DFT results

Calculations on I4/mmm Ca4Bi2O(001) on Fm-3m MgS(100) with r²SCAN+rVV10 with HSE06 band edges yield a ΔEv (Ca4Bi2O relative to MgS) of 2.79 eV and a ΔEc (Ca4Bi2O relative to MgS) of -0.117 eV. Calculations on P-6m2 WN(10-10) on P63/mmc Ho(10-10), fit 2 with r²SCAN+rVV10 yield a W_sep of 3.87 J m⁻², a shortest distance across the interface of 2.13 angstrom and a work function difference (WN minus Ho) of 1.76 eV. With r²SCAN+rVV10, we obtain for I41/amd Sn(100) on Pm-3m NiAl(110), fit 2 a W_sep of 1.70 J m⁻², a shortest distance across the interface of 2.56 angstrom and a work function difference (Sn minus NiAl) of -0.859 eV. With r²SCAN+rVV10 with HSE06 band edges, we obtain for zinc selenide (100) on lanthanum copper oxyselenide (102) a ΔEv (ZnSe relative to LaCuOSe) of -0.510 eV and a ΔEc (ZnSe relative to LaCuOSe) of -0.792 eV. Calculations on tellurium dioxide (101)/selenium dioxide (100) with r²SCAN+rVV10 yield a W_sep of 0.227 J m⁻², a shortest distance across the interface of 2.55 angstrom and an interface dipole (ID) of 0.234 eV. With r²SCAN+rVV10, we obtain for indium monoselenide (0001) [P63/mmc]/magnesium oxide (100) a W_sep of 0.291 J m⁻², a shortest distance across the interface of 3.19 angstrom and an interface dipole (ID) of 0.292 eV. Calculations on RbPrSe2 (10-11) on KDyS2 (10-14) with r²SCAN+rVV10 with HSE06 band edges (remark: 4f levels left out) yield a ΔEv (RbPrSe2 relative to KDyS2) of 0.296 eV and a ΔEc (RbPrSe2 relative to KDyS2) of -0.351 eV. Calculations on silver subfluoride (01-11)/aluminum (100) with r²SCAN+rVV10 yield a W_sep of 2.05 J m⁻², a shortest distance across the interface of 1.75 angstrom and a work function difference (Ag2F minus Al) of 0.456 eV. Calculations on P-4m2 AlInP2(100) [zincblende (110)] on R3m BaTiO3(11-20) with r²SCAN+rVV10 yield a W_sep of 1.67 J m⁻², a shortest distance across the interface of 1.82 angstrom and an interface dipole (ID) of 2.36 eV. Calculations on orthorhombic strontium zirconate (001)/lead zirconate (100), fit 3 with r²SCAN+rVV10 yield a W_sep of 1.35 J m⁻², a shortest distance across the interface of 2.02 angstrom and an interface dipole (ID) of 0.293 eV. Calculations on zirconium (10-10)/copper germanide (001) with r²SCAN+rVV10 yield a W_sep of 3.34 J m⁻², a shortest distance across the interface of 2.64 angstrom and a work function difference (Zr minus Cu3Ge) of -0.861 eV. With r²SCAN+rVV10, we obtain for Fm-3m Rh(110) on P6/mmm YCu5(10-10) a W_sep of 4.22 J m⁻², a shortest distance across the interface of 2.39 angstrom and a work function difference (Rh minus YCu5) of 1.15 eV. Calculations on barium stannate (100)/lead sulfide (100) with r²SCAN+rVV10 yield a W_sep of 1.74 J m⁻², a shortest distance across the interface of 2.51 angstrom and an interface dipole (ID) of 0.0712 eV. Calculations on strontium titanate (110) on indium nitride (11-20), fit 2 with r²SCAN+rVV10 with HSE06 band edges yield a ΔEv (SrTiO3 relative to InN) of -1.41 eV and a ΔEc (SrTiO3 relative to InN) of 1.24 eV. Calculations on β-Al0.5Ga1.5O3/β-Al0.75In0.25GaO3 on β-Ga2O3(−201) with a dielectric-dependent hybrid+SOC (remark: this method failed a lab check: barrier for holes) yield a ΔEv (β-Al0.5Ga1.5O3 relative to β-Al0.75In0.25GaO3) of -0.0747 eV. With r²SCAN+rVV10, we obtain for P63/mmc BN(0001) on R-3m RbHoO2(0001) a W_sep of 0.199 J m⁻², a shortest distance across the interface of 3.60 angstrom and an interface dipole (ID) of 0.329 eV.